| compound | space group | method | mean density of states in a window of roughly ±0.2 eV centred on EF [states/eV per atom] |
|---|---|---|---|
| Pt7Cu | Fm-3m | rMS-RPBEl | 1.174 |